Calculated properties

When an O atom (bonded to 4 In; 3.32 Å from the defect) at interstitial H (charge +1; as a hydroxyl; nearest metals In at 2.6 Å, In at 2.6 Å, In at 2.6 Å, In at 2.7 Å and In at 2.8 Å) in am-In2O3 is calculated with HSE06 on r²SCAN geometries (remark: such values missed their lab check; a learned potential made the glass), the oxygen-17 quadrupolar coupling C_Q is 1.99 MHz. When the reaction AlH(CH3)2* → Al(CH3)2* + H* on Al-terminated γ-TiAl(110) precovered with 8.8 Cl per nm² (1.37 nm² cell) is calculated with r²SCAN+rVV10//rev-vdW-DF2 (remark: the same calculation in rev-vdW-DF2 missed its lab check on clean surfaces' barriers; the surface itself rearranges; the layer rearranges into a lower form than its reference; it may split as it lands; the layer has a lower arrangement that the search missed; counts from the reactant's rearranged layer; the top may be too high, as its layer is in a higher form than the reactant's; the search may have missed a lower arrangement of the layer; may include a further rebuilding of the surface; the layer is metastable; the slab's lower magnetic state isn't used), the intrinsic activation energy of the surface step, from the adsorbed reactant is 0.65 eV. When the V_Si–N_C center in 3C-silicon carbide (3C polytype, charge -1, spin 1, about C3v symmetry, nucleus: Si with 4 C at 1.87 to 1.89 Å, 4.64 Å from the atom with the most spin, mean of 3 alike) is calculated with DD-PBE0 on HSE06 geometries (remark: the isotropic part lacks core polarization), the Fermi-contact hyperfine coupling a for silicon-29 is -1.50 MHz and the b(²⁹Si) (A∥ = a + 2b) is -0.35 MHz. When the Nb_Li defect in LiNbO3-type lithium tantalate is calculated with r2SCAN meta-GGA (remark: this charge state isn't settled), the distance between Nb and its nearest neighbor O in the +2 charge state is 1.95 angstrom, the displacement of Nb from the lattice site in charge state +2 is 0.31 angstrom, the distance between Nb and its nearest neighbor O in the +1 charge state is 2.08 angstrom, the displacement of Nb from the lattice site in charge state +1 is 0.34 angstrom, the distance between Nb and its nearest neighbor O in the 0 charge state is 2.18 angstrom and the displacement of Nb from the lattice site in charge state 0 is 0.37 angstrom.